Simulation summary

According to r2SCAN+rVV10, the reaction MoCl5 → MoCl4* + Cl* at a full inhibitor layer of acetylacetone (enol) (bound by Hacac → C5H7O2* + ½ H2; 3.3 per nm²), less one molecule per cell, on clean Mo(110) surface (1.54 nm² surface unit cell) (remark: not checked against measurements) has a reaction energy from the separated reactants to the adsorbed products of -3.27 eV. At the rev-vdW-DF2 level, the step with initial state cyclo[C(CH(CH3)2)CH2CH2CH(CH3)CH2CH2]* and final state cyclo[C(CH(CH3)2)CH2CH2CH(CH3)CH2CH]* + H* on Ru (10-15) (remark: not checked against measurements) shows a ΔrE for separately adsorbed species of -0.71 eV.